First-principles data

Cu substituting for Si at the Σ5 (310)[001] symmetric tilt grain boundary in fluorite CoSi2, boundary loaded with 1.12 solute atoms per nm² | r²SCAN (remark: not checked against measurements; a lower structure may exist) | segregation energy at the most favorable site relative to the corresponding bulk CoSi<sub>2</sub> site, negative if segregating -1.27 eV